Simulation summary

PET-OMat-S (machine-learned potential) run on (010) orthorhombic CoPt2Al2 surface [Imm2], 7.4 Å thick film finished: specific surface energy = 1.66 J m-2
DFT (PBEsol) run on (100) tetragonal NaAlGe surface [P4/nmm], 10.4 Å thick film finished: nearest-neighbor distance averaged over all atoms = 2.742 angstrom, slab thickness between the outermost nuclei = 8.519 angstrom, shortest interatomic contact = 2.487 angstrom
DFT (r2SCAN) run on trigonal Ge2SSe3 [P3m1], P_Se (site 1 of 3), sublattice concentration 1/12 (remark: doubtful) finished: density of states within about 0.4 eV of the Fermi energy = 0.244 states/eV per atom
DFT (PBEsol) run on (010) triclinic LiBeBO3 surface [P-1], 7.9 Å thick film finished: electron affinity (EA) = 1.57 eV
DFT (PBE) run on MoSiC2 [P63mc], (11-20) surface, 6.2 Å film finished: nearest-neighbor distance averaged over all atoms = 1.891 angstrom, slab thickness between the outermost nuclei = 4.774 angstrom, shortest interatomic contact = 1.816 angstrom
DFT (PBEsol) run on monoclinic PtCu5 [C2/m] finished: calculated energy band gap = 0.00 eV
SevenNet-0 (machine-learned potential) run on monoclinic GaAl5N6 [Cm], Ga_i⁰, 36-atom cell, μ_i = μ_i(pure element) finished: defect formation energy = 7.39 eV
DFT (PBE) run on hexagonal CsNiCl3 (cesium nickel chloride) [P63/mmc] finished: maximum local spin moment = 1.485 μ_B [experimental value: ordered moment = 1.04 μB (for Ni, neutron scattering)]